DFT results

Q: What does LDA give for rhombohedral CaMgSiCO6 (R3, rhombohedral) (remark: doubtful: the cell and its end members may not have kept one structure)?
A: The mixing energy relative to CaMgC2O6 and CaMgSi2O6 in the R-3 structure is 130.0 meV per atom.